When the aqueous cleavage of the Si-O bond of Si(OH)3-OGa(OH)2(H2O) (a cluster model of a silicate of Ga) by acid hydrolysis with H3O⁺ (3 further explicit waters, etchant at 1 mol/L, associative path) is calculated with LC-ωPBE-D3(BJ)/SMD//B3LYP-D4 (remark: this method missed its lab check; includes the metal's uptake of water; the metal may hold too few waters; forms with a further bridge, which can be much lower, were left out), the Gibbs free energy of the second intermediate (adduct) relative to the separated reactants at 25 °C is 30.0 kJ/mol and the product-complex free energy at 25 °C, referenced to the free reactants is 8.0 kJ/mol. When the aqueous cleavage of the Si-O bond of Si(OH)3-OH by HF with H3PO4 (3 further explicit waters, etchant at 1 mol/L, its parts already together, associative path) is calculated with PBE0-D3(BJ)/SMD//B3LYP-D4 (remark: this method missed its lab check), the Gibbs free energy of the second intermediate (adduct) relative to the separated reactants at 25 °C is 16.7 kJ/mol and the ΔG(INT3, adduct) vs. separated reactants at 25 °C is 21.2 kJ/mol. We ran ωB97M-V/SMD//B3LYP-D4 on the reaction in water of the HF2⁻ anion with the silicon nitride model compound Si(NHSiH3)2(OH)-NHSiH3 to break the Si–N bond (3 additional explicit water molecules, 1 M etchant, associative mechanism) (remark: this method missed its lab check) and found that its Gibbs free energy of the second intermediate (adduct) relative to the separated reactants at 25 °C is -2.5 kJ/mol and its ΔG(INT3, adduct) vs. separated reactants at 25 °C is -5.1 kJ/mol.